1. cubic PbHfO3 in Pm-3m, started as Pmmm: LDA ΔE relative to Pm-3m 0.00 meV per atom
2. BST50 (BaSrTi2O6) in P4/mmm, No. 123, (110) biaxial strain, ε_∥ = +3.6%, ε_⊥ = 0: PBEsol elastic strain energy 36.99 meV per atom, mean in-plane stress (negative in compression) 12.57 GPa